First-principles data

Within BEEF-vdW, Al5P2As3 in C2, no. 5 is found to have a hole effective mass m_h* harmonically averaged over directions of 0.303 m_0.

Pb-site Ir (site 1 of 2) in Pb3O4 in Pbam, no. 55 (1 in every 12 substituted) was studied in HISS, where its net spin magnetisation per cell equals 1 Bohr magnetons and its highest spin magnetic moment among all atomic sites equals 0.622 Bohr magnetons.

Within r2SCAN+rVV10, Cs2CuMnI2Cl4 in Fmmm, no. 69 is found to have a net spin moment of 0.40 μB per atom.

Within HSE06 hybrid DFT, a (100)-oriented Cd2ZnS2Te surface in Imm2, no. 44 (8.3 Å thick layer) is found to have an electron affinity (EA) of 3.71 eV.

Within DFT (PBEsol), a neutral missing Ir atom in BaPtIrGe2 in I-4m2, no. 119 (25-site supercell) is found to have a density of states within about 0.4 eV of the Fermi energy of 0.439 states/eV per atom.

Pt-site Cu (site 1 of 4) in RuRh4Pt7 in P-3m1, no. 164 (x_Cu = 14.3%) was studied in r2SCAN meta-GGA, where its density of states within about 0.4 eV of the Fermi energy equals 1.398 states/eV per atom.

HgZnS2 in I-42d was studied in PET-OMAD-S (machine-learned potential), where its Voigt–Reuss–Hill shear modulus equals 23.85 GPa, its VRH-averaged elastic modulus E equals 63.98 GPa, its second-order elastic constant C11 equals 86.18 GPa, its second-order elastic constant C12 equals 58.61 GPa, its second-order elastic constant C13 equals 57.73 GPa and its second-order elastic constant C33 equals 84.09 GPa.

An atomically thin sheet of HfZrNbS6 in P312, no. 149 (2 layers thick) was studied in r2SCAN+D3(BJ), where its density of states within about 0.2 eV of the Fermi energy equals 0.495 states/eV per atom.

Within HISS, BaAgBiSe3 in P21/m, no. 11 is found to have a theoretical band gap of 1.79 eV.

In2Si2O7 in Fd-3m was studied in DFT (PBEsol), where its ν_VRH equals 0.318, its v_L (polycrystal) equals 7.844 km/s, its polycrystalline transverse sound velocity equals 4.053 km/s and its Debye characteristic temperature from elastic data equals 635.5 K.

a (11-20)-oriented FeCoNi2 surface in P-3m1, no. 164 (7.4 Å thick layer) was studied in HSE06 hybrid DFT (remark: doubtful: the run may have ended in a false, metastable or unconverged electronic or spin state), where its density of states within about 0.2 eV of the Fermi energy equals 0.211 states/eV per atom and its DOS spin polarization near E_F equals 0.34 %.

Cd4Te3Se in P-43m was studied in r2SCAN meta-GGA, where its density equals 5.631 g/cm3, its mean nearest-neighbour distance equals 2.746 Å, its cell parameter a equals 6.453 Å, its average distance between Se and its 4 nearest neighbours equals 2.696 Å and its average distance between Te and its 4 nearest neighbours equals 2.829 Å.